Computed values

| Formula | System | Theory | Remark | Binding energy with respect to the hydrogen interstitial 5.5 Å deep in the silicon (positive when bound) for a Fermi level at the silicon conduction band edge [eV] |
|---|---|---|---|---|
| near-interface V_Si decorated with H at the Si4O5N2–Si(001) interface | located in Si, interface 1 at a distance of 1.0 Å | r²SCAN | one site in one model; the defect moves or rebonds away from this site; not checked against measurements | 2.20 |